Simulation summary

- ZrN, (10-10) film, about 8 Å thick, with As for the outermost N: LDA near-Fermi-level density of states (DOS, window half-width ≈ 0.2 eV) 0.474 states/eV per atom
- lanthanum carbide, film, in (001) orientation,, ~13 Å thick, outermost C replaced by I: r²SCAN work function φ 2.79 eV
- HfZrTiSnS8, ultrathin sheet: GGA-PBEsol directionally averaged hole effective mass (harmonic mean) 0.329 m₀, ΔE_mix vs. isostructural 2D Hf2TiSnS8 and 2D Zr2TiSnS8 -1.117 meV/atom
- molybdenum(IV) telluride in #11: PBE+D3(BJ) average layer spacing d_avg 6.582 Å